compound	space group	case	theory	remark	substitution energy [eV]
MgZnSn2O6	R3	Al substituting for Zn, 1 in 4	PBE	doubtful	-2.30